formula & symmetry & case & functional & remark & result \\
\hline
Ni$_2$Al$_3$ & P$\bar{3}$m1 & V_Ni–H complex, H coordinated by 2 Al, vacancy formation energy included, H referenced to H$_2$ gas and removed Ni to elemental Ni & r2SCAN+rVV10 on rescaled r2SCAN geometries & not checked against measurements & solution energy (without zero-point energy) 2.18 eV; solution energy (with zero-point energy from r2SCAN) 2.19 eV \\
hydrolytic cleavage of the germanium–silicon bond of the SiGe model compound Ge(OH)$_3$-SiH$_3$ by H2O in an aqueous medium & - & associative pathway in pure water, 3 extra explicit H2O & ωB97M-V/C-PCM//B3LYP-D4 & this method missed its lab check; ωB97M-V's barriers for Ge and SiGe are far above those from measured etch rates & Gibbs energy barrier at 25 °C (largest rise from the reactants or any minimum reached first) 182.3 kJ/mol; log10 of the Eyring rate per bond in s⁻¹ (25 °C, in pure water) -19.1 \\
gas-phase dissociative ionization e⁻ + c-C5H10 → C5H9⁺ (SMILES [CH]1CCCC1) + H + 2 e⁻ & - & parent molecule: cyclopentane & r2SCAN-D4//ωB97X-D3(BJ) & - & thermochemical threshold energy at 0 K 10.98 eV \\
gas-phase reaction As(NMe2)2 → As(NMe2) + NMe2 & - & - & a collision-limit estimate on ωB97M(2)//PBE0-D3(BJ) & not checked against measurements; a ground state's spin is unsure & log10 of an upper bound on the high-pressure rate constant in s⁻¹ (200 °C) -7.5; log10 of an upper bound on the high-pressure rate constant in s⁻¹ (300 °C) -3.0; log10 of an upper bound on the high-pressure rate constant in s⁻¹ (400 °C) 0.2 \\